Simulation summary

formula  space group  case  theory  remark  result
La$_2$Pd$_4$BiSb$_3$  P-4m2  -  r2SCAN meta-GGA  -  cell parameter a 4.680 angstrom; c 10.71 angstrom
RuAl2  Fddd  P substituting for Ru, 1 in 8  PET-OMat-S+D3(BJ) (machine-learned potential)  -  substitution energy E$_{sub}$ 3.43 eV
Al$_4$NPAs$_2$  I-42m  -  AM05  doubtful  hole effective mass (harmonic mean over directions) 0.361 m_e
Mg2LaPt  Cmcm  -  r2SCAN meta-GGA  -  cell parameter a 4.314 angstrom; lattice parameter b 10.47 angstrom; c 8.314 angstrom; density 6.769 g/cc; average nearest-neighbor distance 2.843 angstrom; smallest interatomic separation 2.793 angstrom
Ca$_6$NiRhCu$_2$  Pm  -  r2SCAN meta-GGA  -  density 3.512 g/cc; average nearest-neighbor distance 2.841 angstrom; cell parameter a 7.806 angstrom; lattice parameter b 4.213 angstrom; c 8.208 angstrom; β angle of the conventional unit cell 112.1 degrees
Ga$_6$AlP$_4$As$_3$  Imm2  neutral Va$_{\mathrm{Ga}}$ (site 5 of 6), 28-atom supercell  DFT (PBEsol)  -  mean outward NN displacement Δr around the defect -0.212 angstrom; largest displacement of a host atom 0.281 angstrom
Ca$_2$Cu$_4$ZnGa$_3$  P-4m2  neutral Va$_{\mathrm{Cu}}$ (site 3 of 3), 30-atom supercell  r2SCAN meta-GGA  -  density of electronic states g(E) within roughly 0.4 eV on either side of the Fermi level 0.442 states/eV per atom
Au$_7$In$_2$Ga$_2$  C2/m  -  DFT (PBEsol)  -  lattice parameter b 8.864 angstrom; c 4.218 angstrom; density 13.60 g/cc; average nearest-neighbor distance 2.624 angstrom; β angle of the conventional unit cell 108.4 degrees; avg. distance from In to its 8 NNs 2.870 angstrom
V5Mn6Si  Cmmm  (010) surface, 18.0 Å film  r2SCAN meta-GGA  doubtful  E$_{vac}$ − E$_F$ 4.71 eV
TiSn3S4Te4  C2  Bi substituting for Sn (next to 2 S and 4 Te), 1 in 6  HSE06 hybrid DFT  -  density of electronic states g(E) within roughly 0.4 eV on either side of the Fermi level 0.220 states/eV per atom
Nb$_3$Au$_2$  I4/mmm  Ru$_{\mathrm{Nb}}$ (next to 2 Au and 12 Nb), 1 of 15 replaced  DFT (PBEsol)  -  substitution energy E$_{sub}$ 0.23 eV
Al$_3$P$_2$Sb  P-4m2  -  PBE0-1/3  -  calculated largest eigenvalue gap in the neighborhood of the Fermi level 2.393 eV; calculated HOMO-LUMO energy gap ΔE$_{HL}$ 2.393 eV
RhPt3Sb8  R-3  -  PET-OMat-S (machine-learned potential)  -  volume 23.1 A^3/atom
InBi$_4$Se$_7$  P-3m1  neutral Va$_{\mathrm{Bi}}$ (site 2 of 2), 36-site supercell, all Δμ = 0 relative to the elemental phases  rVV10  -  E$_f$ 2.42 eV
Cu$_2$Ni$_3$Ge$_2$  R-3m  -  MACE-MPA-0 (machine-learned potential)  -  Hill shear modulus 41.28 GPa; VRH Young's modulus 112.7 GPa; C$_{11}$ 251.2 GPa; C$_{12}$ 152.1 GPa; C$_{13}$ 72.43 GPa; C$_{33}$ 195.2 GPa
Pt2GeSn  Pmmn  -  r²SCAN+rVV10  doubtful: it includes the strain energy of another functional's geometry  ΔE$_f$ -0.54 eV atom⁻¹
TaW$_2$  P6$_3$/mmc  -  DFT (PBEsol)  -  calculated band-gap energy 0.00 eV
TlAgSnFCl$_5$  Imm2  -  r2SCAN meta-GGA  doubtful  hole effective mass (harmonic mean over directions) 1.580 m_e
Sc$_2$FeRh$_5$B$_2$  P4/mbm  Cu$_{\mathrm{Rh}}$ (14-fold site), 1 of 20 replaced  DFT (PBEsol)  -  density of electronic states g(E) within roughly 0.4 eV on either side of the Fermi level 0.481 states/eV per atom; spin polarization near the Fermi level -23.19 %; cell spin magnetic moment 15.86 μ_B; largest on-site spin moment 3.170 μ_B
MnNi$_2$Al$_4$  R-3m  -  DFT-LDA  -  density of electronic states g(E) within roughly 0.4 eV on either side of the Fermi level 0.602 states/eV per atom; spin polarization near the Fermi level -49.85 %; largest on-site spin moment 1.555 μ_B
Rb2AgNiF6  Fm-3m  -  DFT (PBEsol)  -  density of electronic states g(E) within roughly 0.2 eV on either side of the Fermi level 0.165 states/eV per atom; spin polarization near the Fermi level 99.63 %; largest on-site spin moment 0.998 μ_B
LuScC$_3$N$_6$  R3  -  HSE06 hybrid DFT  -  Debye temperature Θ$_D$ from the average sound velocity 399.4 K
(101)-oriented Mg$_4$HfAg$_5$ surface  P4/mmm  6.3 Å thick film  r2SCAN meta-GGA  -  E$_{vac}$ − E$_F$ 3.74 eV
(110)-oriented ordered InP$_{0.5}$Sb$_{0.5}$ surface  I-42d  8.8 Å thick film  DFT (PBEsol)  -  electron affinity 3.91 eV